Calculated properties

formula & symmetry & system & theory & result \\
\hline
Pd$_2$LaCaSb$_2$ & P$\bar{3}$m1 & - & r²SCAN & elastic stiffness c33 74.05 GPa; elastic stiffness c44 29.45 GPa; VRH Poisson's ratio 0.323; longitudinal sound speed in the polycrystalline material 3.930 km s⁻¹; shear sound speed (polycrystalline) 2.009 km s⁻¹; Debye temperature Θ$_D$ from the average sound velocity 228.9 K \\
AlZr$_5$C$_2$ & P$\bar{6}$m2 & - & PBEsol & elastic stiffness c33 215.9 GPa; elastic stiffness c44 65.55 GPa; VRH Poisson's ratio 0.244; longitudinal sound speed in the polycrystalline material 6.202 km s⁻¹; shear sound speed (polycrystalline) 3.607 km s⁻¹; Debye temperature Θ$_D$ from the average sound velocity 458.3 K \\
Na$_3$KS$_2$ & P$\bar{4}$m2 & - & PBEsol & elastic stiffness c33 48.22 GPa; elastic stiffness c44 7.02 GPa; VRH Poisson's ratio 0.314; longitudinal sound speed in the polycrystalline material 4.684 km s⁻¹; shear sound speed (polycrystalline) 2.438 km s⁻¹; Debye temperature Θ$_D$ from the average sound velocity 275.6 K \\
Mo$_3$AsP$_2$ & P$\bar{6}$m2 & - & PBEsol & elastic stiffness c33 470.0 GPa; elastic stiffness c44 176.5 GPa; orientationally averaged unscreened plasma frequency 5.349 eV; unscreened plasma energy in the basal plane 5.101 eV; bare c-axis plasma frequency ω$_p$,c 5.813 eV; direction-averaged ρλ 11.03 10⁻¹⁶ Ω m² \\
NaLaOTe & P4/nmm & - & BEEF-vdW & elastic stiffness c33 74.94 GPa; elastic stiffness c44 23.67 GPa; VRH Poisson's ratio 0.265; longitudinal sound speed in the polycrystalline material 4.086 km s⁻¹; shear sound speed (polycrystalline) 2.310 km s⁻¹; Debye temperature Θ$_D$ from the average sound velocity 262.9 K \\
Ti2In & P63/mmc & - & PBEsol & elastic stiffness c33 231.3 GPa; elastic stiffness c44 50.71 GPa; VRH Poisson's ratio 0.300; longitudinal sound speed in the polycrystalline material 5.364 km s⁻¹; shear sound speed (polycrystalline) 2.868 km s⁻¹; Debye temperature Θ$_D$ from the average sound velocity 364.8 K \\
K$_2$CsF$_3$ & P$\bar{3}$m1 & - & PBEsol & elastic stiffness c33 46.38 GPa; elastic stiffness c44 19.47 GPa; VRH Poisson's ratio 0.281; longitudinal sound speed in the polycrystalline material 3.793 km s⁻¹; shear sound speed (polycrystalline) 2.093 km s⁻¹; Debye temperature Θ$_D$ from the average sound velocity 251.4 K \\
MoAuZn & P4mm & - & PBEsol & elastic stiffness c33 216.0 GPa; elastic stiffness c44 74.96 GPa; orientationally averaged unscreened plasma frequency 5.657 eV; unscreened plasma energy in the basal plane 6.107 eV; bare c-axis plasma frequency ω$_p$,c 4.629 eV; direction-averaged ρλ 9.374 10⁻¹⁶ Ω m² \\
Cr$_2$Mo$_6$Sc$_3$Zr & R3m & - & PBEsol & elastic stiffness c33 245.4 GPa; elastic stiffness c44 49.59 GPa; VRH Poisson's ratio 0.356; longitudinal sound speed in the polycrystalline material 5.817 km s⁻¹; shear sound speed (polycrystalline) 2.747 km s⁻¹; Debye temperature Θ$_D$ from the average sound velocity 358.9 K \\
Mg$_3$Pd$_2$ & P$\bar{3}$m1 & - & SG4 & elastic stiffness c33 138.5 GPa; elastic stiffness c44 30.64 GPa; VRH Poisson's ratio 0.317; longitudinal sound speed in the polycrystalline material 4.782 km s⁻¹; shear sound speed (polycrystalline) 2.474 km s⁻¹; Debye temperature Θ$_D$ from the average sound velocity 311.7 K \\
SnCdBeSiP$_4$ & I$\bar{4}$ & - & PBEsol & elastic stiffness c33 124.4 GPa; elastic stiffness c44 54.82 GPa; highest phonon frequency at q = 0 for the cell used in the calculation 513.4 cm⁻¹; alloy formation enthalpy from the I$\bar{4}$ parent compounds BeCdSn$_2$P$_4$ and BeCdSi$_2$P$_4$ 28.69 meV/atom; VRH Poisson's ratio 0.271; longitudinal sound speed in the polycrystalline material 5.836 km s⁻¹ \\
AlV$_4$C$_2$P & P$\bar{6}$m2 & - & PBEsol & elastic stiffness c33 360.2 GPa; elastic stiffness c44 185.8 GPa; VRH Poisson's ratio 0.205; longitudinal sound speed in the polycrystalline material 8.765 km s⁻¹; shear sound speed (polycrystalline) 5.338 km s⁻¹; Debye temperature Θ$_D$ from the average sound velocity 783.3 K \\
Ga$_2$Ni$_2$MgLa & P$\bar{3}$m1 & - & HSEsol & elastic stiffness c33 146.7 GPa; elastic stiffness c44 38.68 GPa; VRH Poisson's ratio 0.307; longitudinal sound speed in the polycrystalline material 4.686 km s⁻¹; shear sound speed (polycrystalline) 2.473 km s⁻¹; Debye temperature Θ$_D$ from the average sound velocity 316.5 K \\
Nb$_3$Ta$_2$HfN$_6$ & P$\bar{6}$m2 & - & PBEsol & elastic stiffness c33 649.6 GPa; elastic stiffness c44 191.8 GPa; VRH Poisson's ratio 0.250; longitudinal sound speed in the polycrystalline material 7.159 km s⁻¹; shear sound speed (polycrystalline) 4.134 km s⁻¹; Debye temperature Θ$_D$ from the average sound velocity 622.5 K \\
trilithium niobate & I$\bar{4}$2m & - & PBEsol & elastic stiffness c33 84.03 GPa; elastic stiffness c44 46.72 GPa; VRH Poisson's ratio 0.285; longitudinal sound speed in the polycrystalline material 5.664 km s⁻¹; shear sound speed (polycrystalline) 3.107 km s⁻¹; Debye temperature Θ$_D$ from the average sound velocity 459.4 K \\
CuY$_2$La & P4mm & - & LDA & elastic stiffness c33 62.53 GPa; elastic stiffness c44 28.79 GPa; VRH Poisson's ratio 0.307; longitudinal sound speed in the polycrystalline material 3.597 km s⁻¹; shear sound speed (polycrystalline) 1.897 km s⁻¹; Debye temperature Θ$_D$ from the average sound velocity 213.8 K \\
cristobalite-type boron orthophosphate & - & at 12 GPa & PBEsol & elastic stiffness c33 236.5 GPa; elastic stiffness c44 101.6 GPa; VRH Poisson's ratio 0.220; longitudinal sound speed in the polycrystalline material 7.847 km s⁻¹; shear sound speed (polycrystalline) 4.700 km s⁻¹; Debye temperature Θ$_D$ from the average sound velocity 744.2 K \\
Mo$_2$VTi$_2$ & R$\bar{3}$m & - & PBEsol & elastic stiffness c33 278.6 GPa; elastic stiffness c44 64.52 GPa; VRH Poisson's ratio 0.367; longitudinal sound speed in the polycrystalline material 5.829 km s⁻¹; shear sound speed (polycrystalline) 2.668 km s⁻¹; Debye temperature Θ$_D$ from the average sound velocity 363.2 K \\
ZnMgTlBO$_3$Br$_2$ & R3 & - & PBE0 & elastic stiffness c33 32.72 GPa; elastic stiffness c44 6.32 GPa; VRH Poisson's ratio 0.330; longitudinal sound speed in the polycrystalline material 3.626 km s⁻¹; shear sound speed (polycrystalline) 1.825 km s⁻¹; Debye temperature Θ$_D$ from the average sound velocity 212.5 K \\
GaZnIr & P$\bar{6}$2m & - & PBEsol & elastic stiffness c33 236.5 GPa; elastic stiffness c44 50.81 GPa; VRH Poisson's ratio 0.364; longitudinal sound speed in the polycrystalline material 4.404 km s⁻¹; shear sound speed (polycrystalline) 2.035 km s⁻¹; Debye temperature Θ$_D$ from the average sound velocity 280.7 K \\
YSc$_6$N$_7$ & I4/mmm & - & PBEsol & elastic stiffness c33 411.5 GPa; elastic stiffness c44 159.3 GPa; VRH Poisson's ratio 0.193; longitudinal sound speed in the polycrystalline material 9.400 km s⁻¹; shear sound speed (polycrystalline) 5.797 km s⁻¹; Debye temperature Θ$_D$ from the average sound velocity 840.0 K \\
HgCd$_2$Be$_2$Se$_5$ & R3m & - & PBEsol & elastic stiffness c33 126.7 GPa; elastic stiffness c44 16.77 GPa; VRH Poisson's ratio 0.346; longitudinal sound speed in the polycrystalline material 3.745 km s⁻¹; shear sound speed (polycrystalline) 1.818 km s⁻¹; Debye temperature Θ$_D$ from the average sound velocity 212.3 K \\
Ba3LaN4 & I4/mmm & - & PBEsol & elastic stiffness c33 193.3 GPa; elastic stiffness c44 37.86 GPa; VRH Poisson's ratio 0.270; longitudinal sound speed in the polycrystalline material 4.499 km s⁻¹; shear sound speed (polycrystalline) 2.524 km s⁻¹; Debye temperature Θ$_D$ from the average sound velocity 304.8 K \\
PtRuSc$_2$ & P4/mmm & - & r²SCAN & elastic stiffness c33 269.9 GPa; elastic stiffness c44 61.89 GPa; VRH Poisson's ratio 0.302; longitudinal sound speed in the polycrystalline material 5.122 km s⁻¹; shear sound speed (polycrystalline) 2.726 km s⁻¹; Debye temperature Θ$_D$ from the average sound velocity 353.6 K \\
Ru$_2$BaO$_6$ & P$\bar{3}$1m & - & PBEsol & elastic stiffness c33 89.97 GPa; elastic stiffness c44 32.73 GPa; VRH Poisson's ratio 0.345; longitudinal sound speed in the polycrystalline material 5.060 km s⁻¹; shear sound speed (polycrystalline) 2.460 km s⁻¹; Debye temperature Θ$_D$ from the average sound velocity 337.3 K \\
In$_3$RuMg$_2$ & R$\bar{3}$m & - & PBEsol & elastic stiffness c33 176.6 GPa; elastic stiffness c44 54.22 GPa; highest phonon frequency at q = 0 for the cell used in the calculation 267.9 cm⁻¹; VRH Poisson's ratio 0.300; longitudinal sound speed in the polycrystalline material 4.421 km s⁻¹; shear sound speed (polycrystalline) 2.363 km s⁻¹ \\
NbHfCS & P$\bar{6}$m2 & - & PBEsol & elastic stiffness c33 355.9 GPa; elastic stiffness c44 156.5 GPa; VRH Poisson's ratio 0.238; longitudinal sound speed in the polycrystalline material 6.311 km s⁻¹; shear sound speed (polycrystalline) 3.699 km s⁻¹; Debye temperature Θ$_D$ from the average sound velocity 508.1 K \\
delafossite silver aluminium oxide & R$\bar{3}$m & - & PBEsol & elastic stiffness c33 498.9 GPa; elastic stiffness c44 21.20 GPa; VRH Poisson's ratio 0.331 \\
GaZr$_2$N & P6$_3$/mmc & - & PBEsol & elastic stiffness c33 254.9 GPa; elastic stiffness c44 111.3 GPa; VRH Poisson's ratio 0.246; longitudinal sound speed in the polycrystalline material 6.391 km s⁻¹; shear sound speed (polycrystalline) 3.708 km s⁻¹; Debye temperature Θ$_D$ from the average sound velocity 488.8 K \\
HfTiPtSe6 & P3m1 & - & rVV10 & elastic stiffness c33 41.53 GPa; elastic stiffness c44 14.03 GPa; VRH Poisson's ratio 0.253 \\
anti-NiAs-type rhodium monoboride & - & - & r²SCAN & elastic stiffness c33 324.4 GPa; elastic stiffness c44 162.3 GPa; VRH Poisson's ratio 0.328; longitudinal sound speed in the polycrystalline material 6.916 km s⁻¹; shear sound speed (polycrystalline) 3.497 km s⁻¹; Debye temperature Θ$_D$ from the average sound velocity 539.5 K \\
MgAs2O6 & P-31m & - & PBEsol & elastic stiffness c33 179.4 GPa; elastic stiffness c44 56.18 GPa; VRH Poisson's ratio 0.259; longitudinal sound speed in the polycrystalline material 7.127 km s⁻¹; shear sound speed (polycrystalline) 4.064 km s⁻¹; Debye temperature Θ$_D$ from the average sound velocity 620.0 K \\